Simulation summary

With r2SCAN meta-GGA, we obtain for the (100) facet of KSbP$_2$S$_6$ (P2$_1$, no. 4) a specific surface energy of 0.1 J m-2. Calculations on the (110) facet of SrYGa$_3$O$_7$ (Cmm2, no. 35) with r2SCAN+rVV10 yield a specific surface energy of 1.6 J m-2. With r2SCAN meta-GGA, we obtain for the (010) surface of AgZnInTe3 (Cm) a specific surface energy of 0.3 J m-2. Calculations on the (001) facet of Li$_2$SrBi$_2$ (P4/nmm, no. 129) with r2SCAN+rVV10 yield a specific surface energy of 0.5 J m-2.